Computed values

r2SCAN meta-GGA predicts that an In atom (neighbours O at 2.11, 2.11, 2.22, 2.23 and 2.26 Å; nearest metal Ga at 2.95 Å; 2.41 Å from the defect) at an O vacancy (charge +1; the missing O was bonded to 2 In and 1 Ga; nearest metals Ga at 1.8 Å, In at 2.4 Å, In at 3.0 Å, Zn at 3.1 Å and In at 3.4 Å) in low-density a-InGaZnO4 model with ρ = 5.53 g·cm⁻³ (remark: a learned potential made the glass; it may ionize in a larger cell; this form is never the stable one in HSE06) has an integrated s spin density within the atom's PAW sphere of 0.007 electrons, a p-electron spin moment of the atom within its PAW sphere of 0.002 electrons and a local d spin magnetization in the PAW sphere of 0.002 electrons.
unimolecular rate theory on ωB97M(2)//PBE0-D3(BJ) predicts that gaseous [CH3][N]1[SiH]2[N]([CH3])[C]12[CH3] (10 Pa in 100 Pa of N2) (remark: the same calculation in ωB97M-V missed its lab check on main-group rates; faster routes may be missing) has a lg(k_upper / s⁻¹) at 100 °C, one-step unimolecular decomposition, sum over channels of -21.3, a lg(k_upper / s⁻¹) at 200 °C, one-step unimolecular decomposition, sum over channels of -12.9, a lg(k_upper / s⁻¹) at 300 °C, one-step unimolecular decomposition, sum over channels of -7.4, a lg(k_upper / s⁻¹) at 400 °C, one-step unimolecular decomposition, sum over channels of -3.5 and a temperature at which the maximum estimate of the total one-step unimolecular dissociation rate reaches 0.01 s⁻¹ of 450 °C.
rev-vdW-DF2 gives the conversion of the adsorbed amidinate complex Al(Me-amd)Cl2 to surface-bound Al(Me-amd)Cl and Cl species on IrAl(110) terminated by a mixed aluminum–iridium layer (Me-amd: N,N'-dimethylacetamidinate) (remark: this method puts whole depositions too far uphill) a ΔE of reaction with adsorbates at infinite separation of 0.09 eV.
r2SCAN+rVV10//rev-vdW-DF2 gives the reaction Ir(C2H5)(CO)3* + H* → Ir(CO)3* + C2H6* on Ir(111) (remark: the same calculation in rev-vdW-DF2 missed its lab check; a ligand is bound by another atom than usual; the barrier may be far too high, as the path may not begin at the reactant's lowest pose; only an estimate, as no saddle converged) a transition-state energy relative to the separately adsorbed reactants of 1.34 eV.
rev-vdW-DF2 gives the surface reaction CH2C(CH)CH2_ads → CH2CCH2_ads + CH_ads at the Al/Rh-terminated (110) surface of RhAl (remark: this method missed its lab check; the saddle has no imaginary mode on a rigid slab) an Ea from the adsorbed reactant of 0.83 eV.
HSE06 at r2SCAN's lattice gives an oxygen interstitial next to a substitutional arsenic impurity at the silicon site (O_i–As_Si) in α-quartz silicon(IV) oxide (charge +1, C1 symmetry) a d(O–O) at the defect of 1.436 Å.
r2SCAN meta-GGA gives an O vacancy filled by one H in amorphous In-Ga-Zn oxide, In:Ga:Zn atomic ratio 1:1:4 (charge -1, with H bonded to Ga at 1.60 Å, In at 2.21 Å, and 2.56 Å from the nearest O) (remark: a learned potential made the glass; this method's wavenumbers just missed their lab check) a highest harmonic wavenumber of H of 1770 cm^-1 and a Bader net charge on hydrogen of -0.48 e.
r2SCAN-D4//ωB97X-D3(BJ) predicts that the gas-phase dissociative electron attachment e⁻ + AsH2(NEt2) → AsH2⁻ + NEt2 (remark: not checked against measurements) has a thermochemical threshold at 0 K of 0.79 eV.
PBE0-D3(BJ)//ωB97X-D3(BJ) predicts that the gas-phase ion-pair formation e⁻ + MoO2Me → Mo(O)Me⁺ + O⁻ + e⁻ (remark: not checked against measurements) has a thermochemical threshold at 0 K of 12.53 eV.
LAK on r2SCAN geometries gives SnO2 (P42/mnm) with W on 6.25% of the Sn sites (1.7×10²¹ cm⁻³) (periodic array of neutral dopants, at the undoped r2SCAN lattice, no spin-orbit coupling) (remark: not checked against measurements; dopant states pin the Fermi level, so the carrier count is an estimate) a mean energy of the third-lowest majority-spin W d level in the conduction band (above the valence band edge) of 4.06 eV, a bottom of the third-lowest majority-spin W d level in the conduction band (above the valence band edge) of 4.02 eV, a top of the third-lowest majority-spin W d level in the conduction band (above the valence band edge) of 4.15 eV, a filling of the third-lowest majority-spin W d level in the conduction band of 0.0 % and a share on W of the third-lowest majority-spin W d level in the conduction band of 74 %.
PBEsol + Boltzmann transport gives Re2C (space group P63/mmc) (remark: the same calculation in r2SCAN missed its lab check) a ρph along the a axis at 373 K of 13.9 μΩ-cm, an electron-phonon resistivity at 373 K along [001] of 5.46 μΩ-cm and an average electrical resistivity over crystal directions at 373 K, phonon scattering only of 9.17 μΩ-cm.
r2SCAN + spin-orbit coupling + Boltzmann transport with a constant mean free path predicts that Au3Ca5 (space group I4/mcm) (r2SCAN structure) (remark: the same calculation in r2SCAN missed its lab check) has an apparent charge-carrier density from the modulus of the mean Hall constant at 295 K of 1.32 ×10²² cm⁻³ and a μ_Hall/ℓ (T = 295 K, MFP ℓ in nm) of 1.50 cm²/Vs.
harmonic transition-state theory on optB88-vdW//rev-vdW-DF2 predicts that the dissociation of adsorbed CH3C(CH)N into adsorbed CH3C(C)N and H on Mo(321) (remark: the same calculation in rev-vdW-DF2 missed its lab check on barriers) has a log10 k_fwd (s⁻¹) at 200 °C of 4.7, a log10 k_fwd (s⁻¹) at 300 °C of 6.2, a log10 k_fwd (s⁻¹) at 400 °C of 7.2 and a log10(k_rev/s⁻¹) at 300 °C, per site at unit coverages of 3.5.
LDA on r2SCAN+rVV10 geometries predicts that a free-standing (001) film of 6 cation layers cut from monoclinic (P21/c) ZrO2 (with 2 NH3 taken up on each face per 27 Å² cell) (remark: not checked against measurements; sensitive to the arrangement of H) has a vacuum-level difference ΔE_vac between the two sides (absolute value) of 0.00 eV.
r2SCAN meta-GGA gives elemental tantalum (Ta) (space group Im-3m) (in biaxial tension in (110), equal strains in the plane, free along its normal) (remark: past the first instability in r2SCAN) a volume strain εV at 8% in-plane biaxial strain of 6.0 %, a volume strain εV at 10% in-plane biaxial strain of 7.5 %, a volume strain εV at 12% in-plane biaxial strain of 8.6 % and a volume strain εV at 14% in-plane biaxial strain of 9.1 %.
r2SCAN-D4//ωB97X-D3(BJ) predicts that the reactant complex of the gas-phase protolysis SnCl4 + N2H4 → Sn(NH2NH)Cl3 + HCl (singlet) (remark: not checked against measurements) has a relative enthalpy ΔH at 298 K (isolated reactants taken as zero) of -83.2 kJ mol⁻¹.